DFT results

Crystal	Symmetry	Theory	Result
AuSn3Se2	I4/mmm	r²SCAN+rVV10	Im ε_inter at ħω = 3 eV 20; Im ε_inter at ħω = 5 eV 4.8
MgRuGa2	Cmcm	r²SCAN	Im ε_inter at ħω = 0.5 eV 56; Im ε_inter at ħω = 0.75 eV 46; Im ε_inter at ħω = 1 eV 33; Im ε_inter at ħω = 1.25 eV 24; Im ε_inter at ħω = 1.5 eV 22; Im ε_inter at ħω = 2 eV 16
NiCu5Al6	Cmmm	r²SCAN	Im ε_inter at ħω = 3 eV 13; Im ε_inter at ħω = 5 eV 6.4
Er3Cu4Sn4	C2/m	r²SCAN	Im ε_inter at ħω = 3 eV 18; Im ε_inter at ħω = 5 eV 8.3
La2ZnAl	P4/mmm	r²SCAN	Im ε_inter at ħω = 3 eV 9.5; Im ε_inter at ħω = 5 eV 5.1
V2Ru3Ir3	P-6m2	r²SCAN	Im ε_inter at ħω = 3 eV 35; Im ε_inter at ħω = 5 eV 11
CaY2ZrN4	P2/m	r²SCAN	Im ε_inter at ħω = 0.5 eV 0.55; Im ε_inter at ħω = 0.75 eV 0.41; Im ε_inter at ħω = 1 eV 2.4; Im ε_inter at ħω = 1.25 eV 5.6; Im ε_inter at ħω = 1.5 eV 6.7; Im ε_inter at ħω = 2 eV 5.7
ScZrCo2	P4/mmm	r²SCAN	Im ε_inter at ħω = 0.5 eV 17; Im ε_inter at ħω = 0.75 eV 7.0; Im ε_inter at ħω = 1 eV 5.8; Im ε_inter at ħω = 1.25 eV 8.5; Im ε_inter at ħω = 1.5 eV 14; Im ε_inter at ħω = 2 eV 17
Pd2PtAl	I4/mcm	r²SCAN	Im ε_inter at ħω = 3 eV 13; Im ε_inter at ħω = 5 eV 5.8
Zr5Pt	P4/mmm	r²SCAN	Im ε_inter at ħω = 0.5 eV 82; Im ε_inter at ħω = 0.75 eV 62; Im ε_inter at ħω = 1 eV 41; Im ε_inter at ħω = 1.25 eV 35; Im ε_inter at ħω = 1.5 eV 27; Im ε_inter at ħω = 2 eV 21
SrCu5Ga2	Immm	r²SCAN	Im ε_inter at ħω = 3 eV 6.3; Im ε_inter at ħω = 5 eV 6.0
VCoRuIr	Pmmm	r²SCAN	Im ε_inter at ħω = 0.5 eV 87; Im ε_inter at ħω = 0.75 eV 73; Im ε_inter at ħω = 1 eV 69; Im ε_inter at ħω = 1.25 eV 66; Im ε_inter at ħω = 1.5 eV 60; Im ε_inter at ħω = 2 eV 48